DFT results

With PBEsol, we obtain for BeHg3TeS3 (Amm2) a computed E_g of 0.00 eV.

With optB88-vdW+U, we obtain for Ag2ZnSiTe4 (I-4) a computed E_g of 0.49 eV.

Calculations on SnS2 (R-3m) (at 2 GPa) with TASK yield a computed E_g of 1.92 eV. In the lab, SnS2 (P-3m1) shows a band gap of 2.22 eV (single crystal, n-type, grown by chlorine vapor transport).

Calculations on Mg3S2Te (P-3m1) (-2% uniaxial strain along [11-20]) with HSE06 yield a computed E_g of 0.61 eV.

With r2SCANh, we obtain for CaAgAsS4 (I-4) a computed E_g of 2.82 eV.

Calculations on Fe6Cu3PdMn2 (P4/mmm) with PBEsol+DMFT yield a computed E_g of 0.00 eV.

With HSE06, we obtain for V11Mo (Immm) a computed E_g of 0.00 eV.

Calculations on K3CeAs2S8 (P21/c) with HSE06 yield a computed E_g of 2.53 eV.

With DD-RSH-CAM, we obtain for CsKPH5 (Cm) a computed E_g of 4.52 eV.

With evGW0@r2SCAN, we obtain for SbNS2Cl6 (Immm) a computed E_g of 4.64 eV.

Calculations on ZrNbSe4 (P2/m) (uniaxially strained by +3% along [001]) with v2-sregTM yield a computed E_g of 0.00 eV.

Calculations on Fe5Si (P-62m) (+0.5% biaxial strain parallel to (0001)) with PBEsol yield a computed E_g of 0.00 eV.

With PBEsol, we obtain for NaCl-type SnTe (uniaxially strained by +0.5% along [111]) a computed E_g of 0.00 eV. When unstrained SnTe (Fm-3m) is measured, the band gap is 0.18 eV.

Calculations on AlO (Imm2) (on the lattice of GaO) with PBEsol yield a computed E_g of 2.30 eV.

With optB88-vdW, we obtain for SrCaInN (Cmcm) a computed E_g of 0.00 eV.

With LDA, we obtain for kesterite Cu2CdGeSe4 a computed E_g of 0.00 eV. As measured, Cu2CdGeSe4 (α, stannite type, I-42m) has a band gap of 1.2 eV.

Calculations on La2Rh4CoAs3 (P-4m2) with HSE06 yield a computed E_g of 0.00 eV.

With vdW-DF-cx, we obtain for Pb4HgSeTe4 (I4/mmm) (remark: doubtful: the gap is so narrow that the bands may be crossed or inverted) a computed E_g of 0.14 eV.

Calculations on Ba2Ni3O8 (C2/m) with HSE06 yield a computed E_g of 2.21 eV.

Calculations on AgNaIn2Te4 (I-42m) with GW (G₀W₀@r2SCAN) yield a computed E_g of 1.21 eV.

With HSEsol, we obtain for MgCu2SiSSe3 (P1) (ordering with P1 symmetry, 50% of pairs unlike) a computed E_g of 1.95 eV.

Calculations on Zn2InSb2 (I4/mmm) (+2.4% biaxial strain in the (110) plane) with r2SCAN+SOC yield a computed E_g of 0.00 eV.

Calculations on Cs2Sn2STe2 (C2/m) with HSE06 yield a computed E_g of 0.79 eV.

Calculations on Ba2TiPbO6 (P4/mmm) (lattice fixed to that of Ba2TiRuO6) with MS2 yield a computed E_g of 0.96 eV.